Computed values

O_i near the a-HfO$_{2}$/a-InGaZnO$_{4}$ interface, charge-dependent bonding (+2: 2 Hf + 1 O, -2: 3 Hf), 5.5 Å within a-HfO$_{2}$ from interface 2 by DFT-HSE06 (remark: one site in one model; a metastable level; the defect moves or rebonds away from this site; its depth differs with its charge; this method missed its lab check) → transition level above valence band of amorphous InGaZnO4 (+2/+1) 1.50 eV, transition level below conduction band of amorphous InGaZnO4 (+2/+1) 1.13 eV, transition level above valence band of amorphous HfO2 (+2/+1) 1.11 eV, transition level below conduction band of amorphous HfO2 (+2/+1) 4.44 eV, transition level above valence band of amorphous InGaZnO4 (+1/0) 1.19 eV, transition level below conduction band of amorphous InGaZnO4 (+1/0) 1.44 eV
an O vacancy with added NH near the interface of amorphous SiO2 on amorphous InGaZnO4, 1.6 Å into the amorphous SiO2 from interface 1 by HISS (remark: one site in one model; a metastable level in HSE06; the passivant doesn't stay bonded at the defect; the same calculation in HSE06 missed its lab check) → transition level above valence band of amorphous InGaZnO4 (+2/+1) 0.87 eV, transition level above valence band of amorphous InGaZnO4 (+1/0) 0.21 eV
near-interface Zn_Al in an a-Al$_{2}$O$_{3}$/a-InGaZnO$_{4}$ stack, site in the amorphous InGaZnO$_{4}$ film, 0.0 Å off interface 1, CN = 5 (O) by DFT-HSE06 (remark: one site in one model; a metastable level; the glass itself may hold the carrier; involves a charge at which the stack's own anions bond to each other; this method missed its lab check) → transition level above valence band of amorphous InGaZnO4 (+1/0) 1.94 eV, transition level below conduction band of amorphous InGaZnO4 (+1/0) 0.68 eV, transition level above valence band of amorphous Al2O3 (+1/0) 1.55 eV, transition level below conduction band of amorphous Al2O3 (+1/0) 3.89 eV